First-principles data

orthorhombic Cd4BeTe5 in Imm2, no. 44 / r²SCAN+rVV10 / atomic volume: 31.9 Å³ per atom